DFT results

| crystal | symmetry | method | result |
|---|---|---|---|
| HfAs2O5 | Pbcn, orthorhombic | r2SCAN | Fröhlich hole–LO-phonon coupling constant α 2.60; Eb of the large hole polaron 193.7 meV; large-polaron mass m_pol (holes) 2.079 m0; electronic dielectric constant used for the polaron calculation 4.15; static relative permittivity εs entering the polaron model 13.0; mode-averaged longitudinal polar-optical phonon energy 71 meV |
| Be6BPO4N4 | Pmn2_1, orthorhombic | r2SCAN+rVV10 | Fröhlich hole–LO-phonon coupling constant α 1.98; Eb of the large hole polaron 278.1 meV; large-polaron mass m_pol (holes) 2.552 m0; static relative permittivity εs entering the polaron model 7.6; mode-averaged longitudinal polar-optical phonon energy 137 meV |